Computed values

At the DFT-PBE level, MnP-type NiGe(001) (t_film = 8.8 Å) shows a density of states within about 0.2 eV of the Fermi level of 0.504 states/eV per atom.

At the DFT-PBEsol level, Ni(111) [Fm-3m] (t_film = 6.0 Å) shows a density of states within about 0.2 eV of the Fermi level of 1.859 states/eV per atom, a spin polarisation near the Fermi level of -83.07 % and a largest spin moment on one atom of 0.742 μB.

At the DFT-PBEsol level, NbTa2P3(10-10) [P-62m] (t_film = 14.8 Å) shows a density of states within about 0.2 eV of the Fermi level of 0.371 states/eV per atom.

At the optB88-vdW level, Ta3Ge4Si2 [C2] shows a density of states within about 0.2 eV of the Fermi level of 0.387 states/eV per atom.

At the DFT-PBE level, Mg2Li(10-10) [R32] (t_film = 9.5 Å) (remark: doubtful) shows a density of states within about 0.2 eV of the Fermi level of 0.484 states/eV per atom.

According to DFT-PBEsol, TaW2Mo2 [C2/m] has a density of states within about 0.2 eV of the Fermi level of 0.439 states/eV per atom.

At the vdW-DF-cx level, the (010) surface of CoNiCuAl3 [Amm2] (8.2 Å film) shows a density of states within about 0.2 eV of the Fermi level of 0.480 states/eV per atom.

At the revPBE level, the (010) surface of PtGe2 [Pnnm] (12.4 Å film) shows a density of states within about 0.2 eV of the Fermi level of 0.425 states/eV per atom.

According to DFT-PBEsol, PbBa [Cmcm] has a density of states within about 0.2 eV of the Fermi level of 0.430 states/eV per atom.

According to DFT-PBE, AgW2(11-20) [P-3m1] (t_film = 4.6 Å) has a density of states within about 0.2 eV of the Fermi level of 0.965 states/eV per atom.

According to DFT (LDA), Ag2LiGe(110) [Fm-3m] (t_film = 6.8 Å) has a density of states within about 0.2 eV of the Fermi level of 0.350 states/eV per atom.

At the DFT (LDA) level, MnP(100) [Pnma] (t_film = 5.1 Å) shows a density of states within about 0.2 eV of the Fermi level of 0.738 states/eV per atom, a spin polarisation near the Fermi level of -28.29 % and a largest spin moment on one atom of 2.612 μB.

At the optB88-vdW level, NiSi [Pmmn] shows a density of states within about 0.2 eV of the Fermi level of 0.277 states/eV per atom and a mean Fermi velocity of 5.893 10⁵ m/s.

According to DFT (LDA), the (110) surface of alpha-MoSi2 [I4/mmm] (4.6 Å film) has a density of states within about 0.2 eV of the Fermi level of 0.741 states/eV per atom.

According to DFT-PBEsol, a (11-20) film of Zr (about 8 Å thick) has a density of states within about 0.2 eV of the Fermi level of 1.201 states/eV per atom.

According to DFT-r2SCAN, CrTiN2 [P4/mmm] has a density of states within about 0.2 eV of the Fermi level of 0.309 states/eV per atom, a mean Fermi velocity of 5.968 10⁵ m/s, a spin polarisation near the Fermi level of -17.04 % and a largest spin moment on one atom of 2.678 μB.